{"formula": "a-HfO2 surface covered with fluorine at 6.7 atoms/nm²", "case": "reaction MoO2Cl2 → MoO2Cl* + Cl* at a full inhibitor layer of butanethiol (bound by BuSH + F* → C4H9S* + HF; 4.2 per nm²), simulation cell cross-section 1.19 nm²", "xc": "optB88-vdW//r²SCAN+rVV10", "remark": "not checked against measurements; one patch of a glass that a learned potential made; other bonds change too; the slab has a lower form", "reaction energy before product desorption, relative to the separated reactants [eV]": -0.16}
{"formula": "TiN(111) with a complete layer of O on the next layer's N sites and H on every third O, carrying the product of O-H* + WCl5 → O-WCl4* + HCl", "case": "reaction WCl4* + H2 → WHCl3* + HCl, simulation cell cross-section 0.93 nm²", "xc": "r²SCAN+rVV10", "remark": "not checked against measurements; the precursor's own reaction is doubtful", "reaction energy before product desorption, relative to the separated reactants [eV]": 0.87, "overall energy change of reaction from isolated reactants to isolated products [eV]": 1.24, "ΔE_des (gaseous product) [eV]": 0.37}
{"formula": "OCH3-terminated α-cristobalite SiO2(101) (4.9 OCH3/nm²)", "case": "reaction OMe* + MoCl5 → Cl* + MoCl4(OMe), simulation cell cross-section 1.63 nm²", "xc": "HSE06-D3(BJ)//r²SCAN+rVV10", "remark": "not checked against measurements", "reaction energy before product desorption, relative to the separated reactants [eV]": -0.77, "overall energy change of reaction from isolated reactants to isolated products [eV]": -0.05, "ΔE_des (gaseous product) [eV]": 0.72}
{"formula": "bare copper(111)", "case": "reaction Ru(chd)(CO)3 → Ru(CO)3* + chd* (Ru(chd)(CO)3 = tricarbonyl(1,3-cyclohexadiene)ruthenium) at a full inhibitor layer of pyridine (bound by pyridine → C5H4N* + ½ H2; 4.7 per nm²), less one molecule per cell,, simulation cell cross-section 1.48 nm²", "xc": "r²SCAN+rVV10", "remark": "not checked against measurements; the inhibitors move aside, over an unknown barrier", "reaction energy before product desorption, relative to the separated reactants [eV]": -0.57}